{"compound": "Na₂TlCl₃", "space_group": "Pmc2₁", "method": "r2SCAN + spin-orbit coupling", "r2SCAN band gap with spin-orbit coupling [eV]": 3.32}